First-principles data

Calculations on TiSnS2Se2 in C2 with TASK yield a calculated band gap E_g of 1.2 eV.

With HSE06+D3(BJ), we obtain for PoS2 in P-1 a calculated band gap E_g of 1.5 eV.

Calculations on ordered In0.5Al0.5N in P3m1 (+0.75% axial strain in the [0001] direction) with HSE06 yield a calculated band gap E_g of 1.7 eV. When In0.5Al0.5N (alloy, wurtzite, P63mc) is measured, the optical gap is 2.56 eV (film, sputtered on sapphire, degenerate n-type 10^20-10^21 cm-3, Burstein-Moss shifted).

With r2SCAN+D3(BJ), we obtain for yttrium lutetium tungsten oxide (YLu5WO12) in P1 a calculated band gap E_g of 3.1 eV.

With HSE06, we obtain for ordered AgGe0.5Si0.5S2 in Fmm2 a calculated band gap E_g of 2.1 eV.

Calculations on HIrS2 in R3m with TPSS yield a calculated band gap E_g of 1.6 eV.

With DD-r2SCANH, we obtain for K2CaGeO4 in I-4 a calculated band gap E_g of 7.2 eV.

Calculations on B4NAs3 in Amm2 with r2SCAN yield a calculated band gap E_g of 0.0 eV.